Simulation summary

With PW91, we obtain for a (0 0 1)-oriented surface of B1 ScN (4.5 Å slab) (remark: doubtful: it includes the strain energy of another functional's geometry) a specific surface energy of 1.24 J m⁻².
With LDA, we obtain for the (110) surface of Si2N2O (Cmc21) (18.7 Å film) an ionisation energy of 6.96 eV.